Q: What does HSE06 give for the V_Ga(H)_2 defect near the interface of an Al2O3 overlayer on GaN(0001) (3.4 Å from the Al2O3/Ga-face GaN(0001) interface (interface 1), on the GaN side) (remark: one site in one model; the defect moves or rebonds away from this site; includes a wider rearrangement of the stack; not checked against measurements)?
A: The reaction energy ΔE of passivation by atom exchange with H2 molecules, for a Fermi level in the middle of the GaN band gap (ΔE < 0 if exothermic) is -4.54 eV.

Task: estimate the rev-vdW-DF2 result for atomic I adsorbed on Al-terminated γ-TiAl(110) precovered with 17.5 Al per nm² (surface cell area 1.37 nm²).
Answer: q_Bader(ads) -0.72 e, ΔΦ_ads -0.06 eV and highest harmonic wavenumber of the adsorbate 105 cm^-1

Task: estimate the r²SCAN+rVV10 result for NaCl-type Zn0.67Mg0.33O with Sr substituting 4.17% of the cations (σ = 0, single SQS configuration, Zn30Mg16Sr2O48).
Answer: cell volume normalised by the number of cation sites 19.59 Å^3

Q: What does HSE06 give for Pt on La's site in hexagonal La2O3 (space group P-3m1) (remark: this charge state isn't settled)?
A: The minimum Pt–O interatomic distance in charge state +5 is 1.93 Å and the platinum displacement from the lattice site in the +5 charge state is 0.50 Å.